Computed values

According to GGA-PBEsol, MgSe [R3m] (+2% uniaxial strain along [1-100]) has a lowest optical phonon at the zone centre (negative if imaginary) of 47.01 cm⁻¹, a mean electronic relative permittivity of 4.765 and a long-wavelength refractive index (mean over directions) of 2.183. Experimentally, unstrained MgSe (rock salt, Fm-3m) has a refractive index of 2.44 (at 589 nm). Experimentally, unstrained MgSe (rock-salt, Fm-3m) has an electronic permittivity of 5.95. At the HSE level, NbMoVCrC2 [P4mm, no. 99] shows a lowest optical phonon at the zone centre (negative if imaginary) of 167.3 cm⁻¹. At the GGA-PBEsol level, K2RbBiF6 [R3] (+3% biaxial strain in the (11-20) plane) shows a lowest optical phonon at the zone centre (negative if imaginary) of 71.24 cm⁻¹, a mean electronic relative permittivity of 2.166 and a long-wavelength refractive index (mean over directions) of 1.472. According to HSE, FeIr2Cd3 [P4/mmm, no. 123] (remark: not the ground state) has a lowest optical phonon at the zone centre (negative if imaginary) of 76.89 cm⁻¹.